crystal  symmetry  theory  average volume per atom [Å³ per atom]
HfTi2TaNbC5  Cm, No. 8  r2SCAN  11.0